When TaFe2Ru9Ga6 [P-31m, no. 162] (double counting: fixed, bands: r2scan, kelvin: 600) is calculated with r²SCAN+DMFT at 600 K with a fixed double counting, paramagnetic, with an assumed rate for phonons (remark: sensitive to the assumed scattering), the DFT+DMFT thermopower S(600 K) is 33 μV/K.